Relaxed structures from a DFT study of these cases:
- tetrakis(dimethylamido)hafnium adsorbed on a full inhibitor layer of butyltrihydroxysilane (bound by Si(nBu)(OH)3 → SiC4H11O3* + ½ H2; 5.4 per nm²) on bare W(110)
- the reaction [C4H11O3Si]H* + Hf(NMe2)4 → [C4H11O3Si]Hf(NMe2)3* + HNMe2 (Hf(NMe2)4 = tetrakis(dimethylamido)hafnium) at a full inhibitor layer of butyltrihydroxysilane (bound by Si(nBu)(OH)3 → SiC4H11O3* + ½ H2; 5.4 per nm²) on bare W(110)
- the reaction Hf(NMe2)4 → C8H23HfN4* + H* (by C-H scission; Hf(NMe2)4 = tetrakis(dimethylamido)hafnium) at a full inhibitor layer of butyltrihydroxysilane (bound by Si(nBu)(OH)3 → SiC4H11O3* + ½ H2; 5.4 per nm²) on bare W(110)
- the reaction Hf(NMe2)4 → Hf(NMe2)3* + NMe2* (Hf(NMe2)4 = tetrakis(dimethylamido)hafnium) at a full inhibitor layer of butyltrihydroxysilane (bound by Si(nBu)(OH)3 → SiC4H11O3* + ½ H2; 5.4 per nm²) on bare W(110)
- tetrakis(dimethylamido)hafnium adsorbed on a full inhibitor layer of butyltrihydroxysilane (bound by Si(nBu)(OH)3 → SiC4H11O3* + ½ H2; 5.4 per nm²), less one molecule per cell, on bare W(110)
- the reaction [C4H10O3Si]H* + Hf(NMe2)4 → [C4H10O3Si]Hf(NMe2)3* + HNMe2 (Hf(NMe2)4 = tetrakis(dimethylamido)hafnium) at a full inhibitor layer of butyltrihydroxysilane (bound by Si(nBu)(OH)3 → SiC4H11O3* + ½ H2; 5.4 per nm²), less one molecule per cell, on bare W(110)
- the reaction Hf(NMe2)4 → C8H23HfN4* + H* (by C-H scission; Hf(NMe2)4 = tetrakis(dimethylamido)hafnium) at a full inhibitor layer of butyltrihydroxysilane (bound by Si(nBu)(OH)3 → SiC4H11O3* + ½ H2; 5.4 per nm²), less one molecule per cell, on bare W(110)
- the reaction Hf(NMe2)4 → Hf(NMe2)3* + NMe2* (Hf(NMe2)4 = tetrakis(dimethylamido)hafnium) at a full inhibitor layer of butyltrihydroxysilane (bound by Si(nBu)(OH)3 → SiC4H11O3* + ½ H2; 5.4 per nm²), less one molecule per cell, on bare W(110)

They can include metastable forms and reference structures, such as a clean host or a free molecule. Learned potentials proposed many of the starting structures, and made any amorphous part.

A slab (C40H112HfN4O24Si8W84), relaxed in r2SCAN+rVV10 with the first 42 atoms held:
273
Lattice="12.9382 0 0 -5.9863 11.47 0 0 0 35" pbc="T T F"
W 3.862 0.273 6
W 11.586 0.819 6
W 6.373 1.365 6
W 1.159 1.912 6
W 8.883 2.458 6
W 3.669 3.004 6
W -1.545 3.55 6
W 6.179 4.096 6
W 0.965 4.643 6
W 8.69 5.189 6
W 3.476 5.735 6
W -1.738 6.281 6
W 5.986 6.827 6
W 0.772 7.374 6
W 8.497 7.92 6
W 3.283 8.466 6
W -1.931 9.012 6
W 5.793 9.558 6
W 0.579 10.104 6
W -4.635 10.651 6
W 3.09 11.197 6
W 0 0 8.235
W 7.724 0.546 8.235
W 2.51 1.092 8.235
W 10.235 1.639 8.235
W 5.021 2.185 8.235
W -0.193 2.731 8.235
W 7.531 3.277 8.235
W 2.317 3.823 8.235
W 10.042 4.37 8.235
W 4.828 4.916 8.235
W -0.386 5.462 8.235
W 7.338 6.008 8.235
W 2.124 6.554 8.235
W -3.09 7.101 8.235
W 4.635 7.647 8.235
W -0.579 8.193 8.235
W 7.145 8.739 8.235
W 1.931 9.285 8.235
W -3.283 9.832 8.235
W 4.441 10.378 8.235
W -0.772 10.924 8.235
W 3.279 8.473 10.437
W 3.855 0.248 10.471
W 11.594 0.829 10.458
W 6.385 1.364 10.467
W 1.171 1.914 10.466
W 8.888 2.471 10.463
W 3.671 2.991 10.46
W -1.54 3.563 10.466
W 6.187 4.096 10.473
W 0.966 4.643 10.469
W 8.687 5.185 10.474
W 3.478 5.73 10.454
W -1.745 6.284 10.48
W 5.985 6.823 10.457
W 0.76 7.375 10.459
W 8.498 7.924 10.496
W -1.943 9.002 10.484
W 5.793 9.56 10.462
W 0.57 10.101 10.461
W -4.627 10.649 10.483
W 3.093 11.206 10.468
W 7.766 0.567 12.626
W 5.029 2.134 12.61
W -0.152 2.728 12.637
W 4.832 4.883 12.629
W 2.128 6.577 12.609
W 4.599 7.652 12.637
W 7.092 8.77 12.645
W 1.924 9.293 12.641
W 4.429 10.416 12.63
W -0.76 10.878 12.643
W -5.986 11.467 12.637
W 2.516 1.097 12.686
W 10.27 1.675 12.654
W 7.516 3.3 12.714
W 2.334 3.838 12.685
W 10.05 4.375 12.654
W -0.35 5.447 12.686
W 7.269 6.025 12.683
W -3.118 7.098 12.695
W -0.588 8.154 12.662
W -3.304 9.817 12.797
O 4.511 7.506 14.707
O 1.957 9.385 14.717
O 2.488 1.304 14.815
O -0.108 2.526 14.837
O 7.295 3.201 14.836
O 2.39 4.025 14.836
O 7.047 6.252 14.783
O 2.227 6.663 14.788
O -3.508 9.789 14.846
O 10.416 1.76 14.883
O 4.957 2.007 14.886
O 10.106 4.287 14.889
O 4.852 4.621 14.925
O 0.028 5.332 14.877
H 8.38 6.792 14.912
H 3.198 6.995 14.949
O -0.383 8.234 14.921
O 4.173 10.511 14.909
O -0.472 10.785 14.89
O 8 0.716 15.002
H 7.74 1.701 15.037
H 3.959 1.911 15.003
H -1.062 2.211 15.003
H 3.852 4.373 15
O -3.526 6.851 14.994
O 6.741 8.78 14.983
H 3.392 9.858 14.972
H -5.087 10.724 14.955
O -5.757 11.455 14.97
H 10.095 3.306 15.103
H 6.128 9.533 15.064
H 5.589 0.233 15.208
H -1.27 8.249 15.324
Si 0.995 1.422 15.415
Si 5.811 3.353 15.437
Si 1.585 5.292 15.434
Si 5.974 7.322 15.363
Si 0.531 9.549 15.407
Si 9.593 0.51 15.479
H -0.646 5.677 15.529
Si 9.804 5.536 15.899
H 3.296 0.398 16.154
Si -3.259 9.802 16.418
O -1.703 5.98 16.575
H -1.748 6.912 16.871
O -2.124 8.654 16.92
O -2.585 11.227 16.884
H 7.654 5.36 16.984
H 3.65 2.961 17.158
C 5.697 7.06 17.183
C 9.76 0.331 17.325
C 1.061 1.667 17.259
C 5.792 3.182 17.29
H 8.666 3.999 17.343
C 8.668 5.093 17.275
C 1.762 5.398 17.298
H 5.232 6.068 17.256
H 3.862 8.203 17.324
C 0.774 9.657 17.26
H 7.394 10.109 17.342
H 7.114 0.284 17.444
H 1.94 2.291 17.443
H -0.48 3.185 17.354
H 2.679 5.993 17.433
H 7.919 8.444 17.41
H 1.829 9.412 17.433
H 10.81 0.032 17.466
H 6.16 2.164 17.475
H -1.488 9.067 17.516
C -4.682 9.471 17.562
H 3.21 10.909 17.623
H -0.563 11.329 17.58
H 1.301 0.716 17.738
H 2.015 4.401 17.664
H 6.637 6.979 17.734
H 6.491 3.85 17.788
H 0.271 6.896 17.775
H 0.247 8.851 17.782
H 5.288 9.074 17.846
H 11.946 1.594 17.863
C -0.161 2.299 17.916
C 4.389 3.337 17.874
C 4.806 8.089 17.874
C 0.444 11.021 17.875
H 9.986 2.383 17.989
H 4.176 4.404 17.986
H 8.372 1.748 18.217
H -0.188 5.275 18.187
C 0.658 5.962 18.191
C 9.434 1.481 18.279
C 9.034 5.689 18.638
H 9.088 6.784 18.581
H 10.043 5.362 18.921
C -4.228 9.663 19.013
H 4.287 1.566 19.082
C 4.159 2.647 19.214
H -3.344 9.042 19.211
H -3.9 10.697 19.164
C 4.518 7.719 19.325
C 0.064 2.692 19.377
H 0.794 3.507 19.416
H 3.925 6.797 19.354
C 0.534 11.059 19.398
H 3.114 2.796 19.507
H 7.063 5.695 19.516
C 1.072 6.215 19.64
H 2.859 9.08 19.611
H 6.524 0.633 19.733
C 9.789 1.122 19.719
H 7.933 4.193 19.688
C 8.055 5.278 19.731
H 1.67 7.13 19.701
H 1.489 10.632 19.718
H 10.856 0.879 19.756
H -0.869 3.105 19.775
H 5.462 7.481 19.824
H -0.62 9.26 19.813
H 6.742 9.894 19.85
H -1.573 10.748 19.793
H 7.372 8.264 19.926
H 9.268 0.203 19.992
H 1.551 1.238 20.003
H 1.725 5.405 19.988
C 7.652 9.315 20.048
H 6.118 2.981 20.093
C 3.814 8.831 20.082
H 4.423 9.738 20.08
C -0.609 10.321 20.08
H -0.105 0.686 20.211
H -0.85 7.074 20.183
C 0.546 1.562 20.276
C 5.065 3.158 20.325
H 9.904 3.165 20.438
H 4.941 4.236 20.467
C -0.147 6.319 20.55
H -0.686 5.369 20.579
C 9.475 2.205 20.736
H 8.396 2.346 20.847
C 8.503 5.687 21.125
H 3.616 8.573 21.125
H 8.569 6.773 21.218
H -0.53 10.369 21.168
H 0.573 1.875 21.322
H 4.848 2.665 21.275
H 9.491 5.278 21.355
C -4.808 9.563 21.471
H 0.12 6.586 21.573
H -4.569 10.619 21.621
H 9.877 1.954 21.719
H -3.901 8.99 21.683
H 1.989 10.994 21.822
H 7.809 5.329 21.889
H 5.498 6.483 21.921
H 1.402 8.521 21.98
H 7.373 9.282 22.206
H 3.807 6.669 22.402
H 5.326 10.885 22.608
C 4.819 6.517 22.787
C 2.084 10.976 22.917
C 1.508 8.651 23.068
H 8.807 0.259 23.202
H 4.853 5.523 23.259
H 1.111 11.285 23.329
H 11.328 0.987 23.42
H 7.282 7.333 23.44
N 2.476 9.673 23.401
H 6.801 11.449 23.403
H 1.804 7.68 23.487
H 0.509 8.885 23.469
C 5.705 11.42 23.491
N 5.188 7.562 23.715
C 6.525 7.352 24.238
Hf 4.113 9.127 24.479
N 5.269 10.781 24.717
H 6.603 6.398 24.782
H 6.803 8.153 24.932
H 11.426 1.034 25.929
C 5.77 11.455 25.891
H 6.871 11.465 25.918
N 3.521 8.584 26.346
H 2.04 10.075 26.407
H 4.862 6.993 26.613
H 5.414 10.956 26.794
C 2.427 9.255 27.02
C 4.041 7.489 27.136
H 1.592 8.57 27.227
H 3.269 6.732 27.341
H 2.747 9.679 27.983
H 4.419 7.837 28.108

A slab (C40H112HfN4O24Si8W84), relaxed in r2SCAN+rVV10 with the first 42 atoms held:
273
Lattice="12.9382 0 0 -5.9863 11.47 0 0 0 35" pbc="T T F"
W 3.862 0.273 6
W 11.586 0.819 6
W 6.373 1.365 6
W 1.159 1.912 6
W 8.883 2.458 6
W 3.669 3.004 6
W -1.545 3.55 6
W 6.179 4.096 6
W 0.965 4.643 6
W 8.69 5.189 6
W 3.476 5.735 6
W -1.738 6.281 6
W 5.986 6.827 6
W 0.772 7.374 6
W 8.497 7.92 6
W 3.283 8.466 6
W -1.931 9.012 6
W 5.793 9.558 6
W 0.579 10.104 6
W -4.635 10.651 6
W 3.09 11.197 6
W 0 0 8.235
W 7.724 0.546 8.235
W 2.51 1.092 8.235
W 10.235 1.639 8.235
W 5.021 2.185 8.235
W -0.193 2.731 8.235
W 7.531 3.277 8.235
W 2.317 3.823 8.235
W 10.042 4.37 8.235
W 4.828 4.916 8.235
W -0.386 5.462 8.235
W 7.338 6.008 8.235
W 2.124 6.554 8.235
W -3.09 7.101 8.235
W 4.635 7.647 8.235
W -0.579 8.193 8.235
W 7.145 8.739 8.235
W 1.931 9.285 8.235
W -3.283 9.832 8.235
W 4.441 10.378 8.235
W -0.772 10.924 8.235
W 3.278 8.474 10.437
W 3.853 0.247 10.468
W 11.594 0.828 10.459
W 6.385 1.364 10.468
W 1.17 1.912 10.464
W 8.889 2.472 10.463
W 3.673 2.991 10.458
W -1.541 3.562 10.464
W 6.189 4.098 10.474
W 0.966 4.644 10.463
W 8.686 5.185 10.476
W 3.479 5.732 10.454
W -1.749 6.285 10.479
W 5.986 6.823 10.46
W 0.76 7.377 10.459
W 8.498 7.922 10.5
W -1.943 9.003 10.485
W 5.793 9.559 10.463
W 0.571 10.101 10.461
W -4.628 10.648 10.484
W 3.092 11.206 10.47
W 0.002 0 12.638
W 7.768 0.569 12.625
W 5.028 2.135 12.607
W -0.151 2.726 12.633
W 4.834 4.885 12.629
W 2.131 6.578 12.608
W 4.597 7.652 12.641
W 7.089 8.771 12.648
W 4.428 10.415 12.63
W -0.764 10.881 12.637
W 2.518 1.091 12.684
W 10.274 1.674 12.655
W 7.515 3.303 12.718
W 2.333 3.832 12.669
W 10.05 4.372 12.657
W -0.354 5.453 12.671
W 7.27 6.028 12.697
W -3.114 7.091 12.695
W -0.588 8.162 12.667
W 1.921 9.293 12.65
W -3.305 9.811 12.801
O 4.508 7.506 14.708
O 1.939 9.397 14.73
O 2.505 1.284 14.811
O -0.094 2.537 14.845
O 7.28 3.198 14.843
O 2.377 3.988 14.809
O 0.002 5.349 14.813
O 7.046 6.27 14.798
O 2.235 6.636 14.799
O -3.51 9.752 14.847
O 10.432 1.753 14.879
O 4.95 1.999 14.902
O 10.122 4.266 14.895
O 4.839 4.611 14.911
O -0.388 8.276 14.943
O 4.169 10.508 14.911
O -0.484 10.83 14.854
O 0.233 0.003 14.999
O 8.015 0.719 15.006
H 7.745 1.701 15.045
H 3.947 1.895 15.014
H -1.043 2.209 15.004
H 3.845 4.36 14.979
O -3.495 6.815 15.041
H 8.415 6.772 14.952
H 3.209 6.966 14.956
O 6.729 8.8 14.986
H 3.381 9.865 14.972
H -5.097 10.733 14.98
H 10.121 3.28 15.095
H 6.109 9.548 15.06
H 5.545 0.282 15.173
Si 1.018 1.438 15.424
Si 5.796 3.347 15.447
Si 1.557 5.255 15.378
Si 5.971 7.341 15.374
H -1.27 8.258 15.358
Si 0.512 9.611 15.412
Si 9.606 0.511 15.49
H -0.661 5.634 15.501
Si 9.827 5.49 15.938
H 3.325 0.323 16.141
Si -3.269 9.743 16.421
O -1.67 5.886 16.643
H 7.645 5.284 16.902
H -1.708 6.817 16.941
O -2.155 8.581 16.937
O -2.558 11.155 16.873
H 3.609 3.407 17.158
C 1.456 5.296 17.229
H 5.071 6.149 17.211
C 5.66 7.079 17.19
H 0.459 7.197 17.227
C 9.803 0.324 17.332
C 1.145 1.759 17.251
H 1.855 2.591 17.308
C 5.753 3.314 17.307
H 8.642 3.935 17.334
C 8.639 5.028 17.265
C 0.729 9.83 17.26
H 7.419 10.178 17.339
H 7.15 0.456 17.387
H -0.693 2.88 17.45
H 3.995 8.456 17.365
H 7.825 8.479 17.425
H 4.858 11.457 17.437
H 0.615 4.658 17.514
H -1.504 9.012 17.506
H 1.768 9.542 17.462
H 5.448 0.082 17.553
H 2.159 7.291 17.576
C -4.705 9.481 17.567
H 3.23 10.919 17.636
H 1.655 0.922 17.73
H 6.497 2.604 17.684
H 6.07 4.291 17.677
H 2.348 4.854 17.68
H 6.578 6.856 17.739
C 1.259 6.704 17.783
H 0.168 9.085 17.831
C 0.462 11.222 17.835
H 4.182 1.921 17.861
C 4.354 3.002 17.851
C 4.879 8.156 17.943
C -0.118 2.136 18.016
H 10.112 2.36 18.02
H 5.489 9.06 18.047
H 12.179 1.256 18.098
C 9.541 1.47 18.309
H 8.486 1.767 18.276
C 8.902 5.631 18.648
H 8.906 6.729 18.597
H 9.906 5.35 18.984
C -4.245 9.662 19.018
H -3.811 10.66 19.145
C 4.079 3.581 19.24
H 4.283 4.658 19.217
H -0.767 5.414 19.173
H 3.751 6.834 19.196
H -1.196 7.118 19.219
H -3.435 8.956 19.244
H 0.76 3.587 19.343
C 0.945 6.749 19.278
C 4.447 7.671 19.323
C 0.148 2.683 19.421
H 6.886 5.504 19.408
C 0.576 11.258 19.358
H 3.012 3.476 19.467
C -0.493 6.375 19.611
H 6.609 0.83 19.69
C 9.901 1.088 19.743
H 7.855 4.076 19.666
C 7.89 5.169 19.689
H 1.156 7.751 19.667
H 2.961 9.203 19.659
H 1.52 10.797 19.668
H 10.974 0.872 19.794
H 1.631 6.074 19.804
H 5.317 7.253 19.846
H -0.616 9.492 19.842
H 6.777 10.177 19.841
H -1.539 10.994 19.753
H -0.801 2.998 19.866
H 7.16 8.473 19.945
H 9.403 0.147 19.99
H 1.814 1.395 19.972
C 7.593 9.475 20.052
C -0.583 10.564 20.063
H 5.958 3.024 20.174
C 3.807 8.748 20.181
C 0.836 1.697 20.354
H 4.645 1.874 20.447
C 4.885 2.937 20.357
H 4.521 9.546 20.402
H 0.237 0.792 20.481
H 9.945 3.12 20.507
H -0.654 6.311 20.69
C 9.535 2.142 20.776
H 8.45 2.251 20.858
C 8.211 5.644 21.097
H 3.443 8.354 21.133
H -0.506 10.658 21.149
H 8.192 6.735 21.16
H 0.991 2.133 21.344
H 4.674 3.409 21.319
H 9.205 5.313 21.408
H 3.255 5.86 21.479
C -4.835 9.677 21.471
H -4.387 10.667 21.586
H -4.066 8.94 21.719
H 9.915 1.88 21.766
H 7.489 5.257 21.82
H 2.675 10.736 21.91
H 1.124 7.263 21.962
H 7.302 9.586 22.206
H 5.117 11.05 22.369
C 3.307 5.717 22.571
H 2.795 4.767 22.793
H 4.359 5.593 22.837
C 1.307 6.968 23.005
H 5.853 7.618 22.97
C 2.546 10.601 22.994
H 1.681 9.944 23.138
H 0.759 6.029 23.183
N 2.719 6.819 23.298
H 8.271 0.113 23.418
C 4.878 10.904 23.436
N 3.73 10.048 23.62
H 0.855 7.729 23.651
H 10.698 0.434 23.866
H 6.656 6.312 23.854
C 6.345 7.365 23.922
H 5.759 10.477 23.923
H 7.258 7.975 23.98
Hf 3.611 8.211 24.505
N 5.46 7.601 25.045
N 2.425 8.438 26.141
H 1.908 6.399 26.151
C 6.087 7.304 26.312
H 6.414 6.256 26.367
H 2.658 10.508 26.373
H 6.976 7.929 26.478
C 1.698 7.318 26.706
H 0.61 7.484 26.676
C 2.12 9.675 26.829
H 1.044 9.904 26.794
H 5.388 7.485 27.13
H 1.971 7.144 27.757
H 2.404 9.627 27.89

A slab (C32H88O24Si8W84), relaxed in r2SCAN+rVV10 with the first 42 atoms held:
236
Lattice="12.9382 0 0 -5.9863 11.47 0 0 0 30" pbc="T T F"
W 3.862 0.273 6
W 11.586 0.819 6
W 6.373 1.365 6
W 1.159 1.912 6
W 8.883 2.458 6
W 3.669 3.004 6
W -1.545 3.55 6
W 6.179 4.096 6
W 0.965 4.643 6
W 8.69 5.189 6
W 3.476 5.735 6
W -1.738 6.281 6
W 5.986 6.827 6
W 0.772 7.374 6
W 8.497 7.92 6
W 3.283 8.466 6
W -1.931 9.012 6
W 5.793 9.558 6
W 0.579 10.104 6
W -4.635 10.651 6
W 3.09 11.197 6
W 0 0 8.235
W 7.724 0.546 8.235
W 2.51 1.092 8.235
W 10.235 1.639 8.235
W 5.021 2.185 8.235
W -0.193 2.731 8.235
W 7.531 3.277 8.235
W 2.317 3.823 8.235
W 10.042 4.37 8.235
W 4.828 4.916 8.235
W -0.386 5.462 8.235
W 7.338 6.008 8.235
W 2.124 6.554 8.235
W -3.09 7.101 8.235
W 4.635 7.647 8.235
W -0.579 8.193 8.235
W 7.145 8.739 8.235
W 1.931 9.285 8.235
W -3.283 9.832 8.235
W 4.441 10.378 8.235
W -0.772 10.924 8.235
W 3.278 8.474 10.438
W 3.853 0.248 10.469
W 11.594 0.828 10.459
W 6.385 1.364 10.468
W 1.171 1.913 10.464
W 8.888 2.472 10.464
W 3.673 2.991 10.458
W -1.541 3.562 10.465
W 6.189 4.098 10.474
W 0.966 4.644 10.464
W 8.686 5.185 10.476
W 3.479 5.732 10.454
W -1.748 6.285 10.479
W 5.986 6.823 10.46
W 0.76 7.376 10.46
W 8.498 7.923 10.499
W -1.943 9.003 10.485
W 5.793 9.559 10.463
W 0.571 10.1 10.46
W -4.628 10.648 10.484
W 3.093 11.206 10.469
W 0.002 -0.001 12.638
W 7.768 0.568 12.625
W 5.028 2.135 12.606
W -0.151 2.726 12.634
W 4.834 4.884 12.629
W 2.131 6.577 12.609
W 4.597 7.651 12.64
W 7.091 8.771 12.649
W 1.921 9.292 12.648
W 4.429 10.415 12.63
W -0.764 10.881 12.637
W 2.518 1.091 12.684
W 10.274 1.673 12.655
W 7.515 3.302 12.718
W 2.333 3.833 12.671
W 10.05 4.372 12.658
W -0.354 5.453 12.672
W 7.271 6.029 12.695
W -3.113 7.092 12.696
W -0.588 8.162 12.667
W -3.306 9.811 12.801
O 4.507 7.505 14.707
O 1.942 9.397 14.728
O 2.506 1.285 14.811
O -0.094 2.538 14.845
O 7.283 3.199 14.843
O 2.376 3.992 14.813
O 0.001 5.351 14.816
O 7.048 6.267 14.798
O 2.234 6.637 14.803
O -3.511 9.754 14.849
O 10.431 1.753 14.881
O 4.952 2 14.902
O 10.125 4.266 14.895
O 4.84 4.613 14.91
O -0.387 8.275 14.943
O 4.169 10.508 14.912
O -0.486 10.83 14.852
O 0.233 0.002 14.997
O 8.015 0.718 15.004
H 7.745 1.699 15.044
H 3.95 1.896 15.014
H -1.043 2.209 15.004
H 3.845 4.363 14.98
O -3.493 6.814 15.041
H 8.415 6.769 14.951
H 3.209 6.968 14.957
O 6.73 8.797 14.984
H 3.378 9.865 14.971
H -5.096 10.733 14.979
H 10.122 3.28 15.096
H 6.109 9.545 15.057
H 5.548 0.282 15.169
Si 1.018 1.437 15.421
Si 5.799 3.349 15.444
Si 1.556 5.258 15.384
Si 5.971 7.338 15.369
H -1.267 8.258 15.363
Si 0.513 9.611 15.406
Si 9.605 0.51 15.488
H -0.661 5.635 15.504
Si 9.827 5.489 15.938
H 3.323 0.324 16.146
Si -3.27 9.744 16.422
O -1.673 5.886 16.65
H 7.644 5.292 16.904
H -1.713 6.818 16.945
O -2.153 8.583 16.938
O -2.563 11.156 16.879
H 3.609 3.403 17.146
C 1.143 1.754 17.248
C 1.452 5.297 17.238
H 5.063 6.153 17.209
C 5.654 7.08 17.185
C 9.796 0.323 17.332
H 1.852 2.585 17.309
C 5.753 3.318 17.305
H 8.634 3.935 17.33
C 8.637 5.029 17.263
H 0.446 7.194 17.271
H 3.989 8.458 17.332
C 0.73 9.836 17.252
H 7.418 10.175 17.341
H 7.162 0.46 17.375
H 7.824 8.475 17.415
H 4.85 11.455 17.442
H 5.454 0.098 17.505
H -0.695 2.875 17.455
H 0.611 4.657 17.52
H -1.507 9.013 17.511
H 1.768 9.55 17.458
H 2.151 7.292 17.588
C -4.706 9.477 17.567
H 3.222 10.919 17.633
H 1.653 0.914 17.723
H 6.495 2.607 17.682
H 6.068 4.294 17.676
H 2.344 4.85 17.682
H 6.569 6.86 17.741
C 4.352 3.004 17.844
C 1.259 6.7 17.808
H 0.167 9.096 17.826
C 0.46 11.233 17.813
H 4.184 1.922 17.857
C 4.872 8.168 17.918
C -0.12 2.125 18.014
H 10.107 2.357 18.024
H 5.481 9.073 18.008
H 12.175 1.245 18.09
C 9.532 1.469 18.31
H 8.479 1.769 18.272
C 8.912 5.629 18.644
H 8.923 6.726 18.592
H 9.917 5.342 18.974
C -4.259 9.644 19.025
C 4.07 3.587 19.228
H 4.267 4.666 19.201
H -0.735 5.387 19.242
H 3.738 6.87 19.191
H -3.442 8.944 19.246
H -3.84 10.645 19.171
C 0.969 6.738 19.31
H -1.174 7.088 19.272
C 4.436 7.705 19.305
C 0.536 11.28 19.337
C 0.151 2.657 19.423
H 0.758 3.565 19.351
H 6.902 5.523 19.426
H 3.003 3.476 19.451
H 2.958 9.252 19.606
H 6.568 0.853 19.662
C 9.885 1.086 19.746
H 7.859 4.085 19.676
C 7.906 5.178 19.696
C -0.461 6.355 19.664
H 1.176 7.742 19.696
H 1.467 10.814 19.675
H -1.59 11.039 19.673
H 10.953 0.851 19.796
H 1.669 6.067 19.824
H 5.304 7.297 19.836
H -0.686 9.528 19.793
H 6.748 10.117 19.832
H -0.796 2.963 19.878
H 7.152 8.416 19.899
H 9.367 0.159 20.001
H 1.832 1.382 19.951
C 7.569 9.42 20.04
C -0.649 10.6 20.012
C 3.8 8.803 20.138
H 5.95 3.042 20.167
C 0.849 1.662 20.338
H 4.517 9.6 20.346
H 0.263 0.747 20.443
H 4.64 1.891 20.446
C 4.877 2.953 20.35
H 9.967 3.123 20.496
H -0.607 6.305 20.746
C 9.541 2.154 20.772
H 8.459 2.284 20.856
C 8.255 5.657 21.096
H 8.273 6.747 21.142
H 3.426 8.427 21.093
H -0.6 10.697 21.099
H 0.997 2.08 21.336
H 4.667 3.43 21.31
H 9.243 5.3 21.398
C -4.892 9.588 21.476
H -4.498 10.593 21.643
H -4.088 8.882 21.704
H 9.921 1.894 21.762
H 7.532 5.304 21.834
H 7.241 9.419 22.194
